YPt2In3 in No. 191 / r²SCAN / platinum electric field gradient (Vzz) -2.99 ×10²¹ V/m² / η of the EFG at Pt 0.00
MgRhAu2 in No. 123, Mössbauer signal from 197Au nuclei / r²SCAN / electric quadrupole splitting at the gold nucleus 1.65 mm/s / gold electric field gradient (Vzz) 15.2 ×10²¹ V/m² / η of the EFG at Au 0.36
SrAg2O2 in No. 141 / r²SCAN / electron polaron effective mass 2.3 m₀
TiNi4Ir in No. 12 / r²SCAN + spin-orbit coupling / magnetocrystalline anisotropy K 0.32 MJ/m³ / magnetic anisotropy ΔE 0.047 meV per magnetic atom
Ag2MnTeO6 in No. 146, at T = 600 K / r²SCAN+U / phonon frequency below which 50% of the heat is carried 103 cm^-1 / phonon frequency below which 90% of the heat is carried 325 cm^-1
V2Fe in No. 139 / r²SCAN + spin-orbit coupling / magnetocrystalline anisotropy K 0.13 MJ/m³ / magnetic anisotropy ΔE 0.010 meV per magnetic atom
Y3ONS2 in No. 12, antisite S on the N sublattice (SN), at the allowed chemical potentials that minimize its formation energy / r²SCAN with HSE06 band edges (remark: further charges may be stable) / formation energy in the +1 charge state with the Fermi level at the valence band maximum -1.73 eV / formation energy in the 0 charge state with the Fermi level at the valence band maximum 1.44 eV
AlGeP in P3m1 / r²SCAN / ordinary index of refraction no (E ⊥ c) 3.160 / nc 3.084
Sc4AuZn3 in No. 123, Mössbauer signal from 197Au nuclei / r²SCAN / electric quadrupole splitting at the gold nucleus 0.10 mm/s / gold electric field gradient (Vzz) 0.99 ×10²¹ V/m² / η of the EFG at Au 0.00
BaLa2PtO5 in No. 127, Gd replacing La (GdLa), at the allowed chemical potentials that minimize its formation energy / r²SCAN with HSE06 band edges (remark: further charges may be stable) / formation energy in the 0 charge state with the Fermi level at the valence band maximum 0.18 eV
BaAu2Zn6 in No. 123, Mössbauer signal from 197Au nuclei / r²SCAN / electric quadrupole splitting at the gold nucleus -1.13 mm/s / gold electric field gradient (Vzz) -10.6 ×10²¹ V/m² / η of the EFG at Au 0.00
Y6UO12 in No. 148 / GW (G0W0 from r²SCAN) / calculated VBM–CBM gap 4.04 eV
Sc3Cu2Au in No. 164, Mössbauer signal from 197Au nuclei / r²SCAN / electric quadrupole splitting at the gold nucleus -0.05 mm/s / gold electric field gradient (Vzz) -0.51 ×10²¹ V/m² / η of the EFG at Au 0.00
Y6IrAg5 in Cmmm / r²SCAN / iridium electric field gradient (Vzz) -3.13 ×10²¹ V/m² / η of the EFG at Ir 0.07 / absolute value of the nuclear quadrupole coupling constant of iridium 61.8 MHz / maximum iridium nuclear quadrupole resonance (NQR) frequency 30.9 MHz
FeCuZn4 in No. 65 / r²SCAN + spin-orbit coupling / Fe orbital moment for magnetization along the a axis 0.055 μ_B / iron orbital moment m_orb for S ∥ c 0.052 μ_B
Ni2GaO4 in Fd-3m / r²SCAN+U / absorption cross section per unit volume of a small sphere in water from 400 to 700 nm 19 μm²/μm³ / absorption cross section per unit volume of a small sphere in water from 700 to 1350 nm 18 μm²/μm³
AgCu2IrCl8 in No. 2 / r²SCAN+U / η of the EFG at Ag 0.81 / η of the EFG at Cu 0.29
AuTi4N3 in P63/mmc / r²SCAN / gold electric field gradient (Vzz) -33.5 ×10²¹ V/m² / η of the EFG at Au 0.00 / absolute value of the nuclear quadrupole coupling constant of gold 443 MHz / maximum gold nuclear quadrupole resonance (NQR) frequency 221 MHz
CaAuIn3 in No. 11 / r²SCAN / absolute value of the nuclear quadrupole coupling constant of gold 170 MHz / maximum gold nuclear quadrupole resonance (NQR) frequency 92.8 MHz
NbFe2Pt in No. 123 / r²SCAN + spin-orbit coupling / niobium orbital moment m_orb for S ∥ c -0.033 μ_B / iron orbital moment m_orb for S ∥ c 0.050 μ_B / platinum orbital moment m_orb for S ∥ c -0.003 μ_B / Fe orbital moment for magnetization along the a axis 0.053 μ_B / Pt orbital moment for magnetization along the a axis -0.001 μ_B
VNi2Pt in No. 139 / r²SCAN / platinum electric field gradient (Vzz) -18.1 ×10²¹ V/m² / η of the EFG at Pt 0.02
orthorhombic ErVO3 / r²SCAN+U / stiffness coefficient c44 84.8 GPa / stiffness coefficient c55 103 GPa / stiffness coefficient c66 116 GPa
CaFeSn(PO4)3 in No. 161, at T = 300 K / r²SCAN+U / upper cut-off frequency enclosing 90% of the integrated spectral thermal conductivity κ(ω) for 100 nm grains 190 cm^-1
BaAuI6 in No. 2 / r²SCAN+rVV10 / absolute value of the nuclear quadrupole coupling constant of gold 135 MHz / maximum gold nuclear quadrupole resonance (NQR) frequency 69.9 MHz
C11H12OS2 in No. 2 / r²SCAN+rVV10 shifted to the HSE06 gap / constringence 5.3
C5H9N2O8Tm in No. 20 / r²SCAN+rVV10 / √⟨u_a²⟩ of Tm at 298 K 0.091 angstrom / square root of the b-axis mean-square displacement of Tm at 298 K 0.083 angstrom / u_rms,∥c(Tm, 298 K) 0.099 angstrom / √⟨u_a²⟩ of C at 298 K 0.155 angstrom / square root of the b-axis mean-square displacement of C at 298 K 0.118 angstrom / u_rms,∥c(C, 298 K) 0.159 angstrom
Lu2SnAt2 in No. 166 / r²SCAN+rVV10 shifted to the HSE06 gap / direct absorption coefficient at 589 nm 26 per μm
SnO in No. 29 / r²SCAN + spin-orbit coupling / intrinsic Sbb(900 K) -29 μV/K
La2Ni3AuSi4 in No. 115 / r²SCAN / gold electric field gradient (Vzz) -7.70 ×10²¹ V/m² / η of the EFG at Au 0.00
zinc-blende BAs, As monovacancy (VAs) / DD-RSH-CAM / ε(0/-) − Ev 0.70 eV / Ec − ε(0/-) 1.09 eV / ε(-/2-) − Ev 1.12 eV / Ec − ε(-/2-) 0.68 eV
P4mm BaTiO3(100) on F-43m BN(100) / r²SCAN+rVV10 / dipole-induced potential shift at the interface -0.32 eV
CsAuBr2F in No. 139 / r²SCAN shifted to the HSE06 gap + spin-orbit coupling / direct absorption coefficient at 589 nm 35 per μm